Computed values

crystal  space group  system  method  result
Y8CoIr3Pd2  Pm  -  PBEsol  density of states N(E) averaged over approximately EF ± 0.4 eV 0.552 states/eV per atom; ΔE_mix vs. R-3m Y4Ir2Pd and R-3m Y4Co2Pd 2.025 meV/atom
rhombohedral BiInF6  R-3  neutral Bi vacancy (V_{Bi}), 32-site supercell  LAK  computed widest band gap in the vicinity of the Fermi level 4.146 eV; computed energy separation between the highest filled and lowest empty states 0.000 eV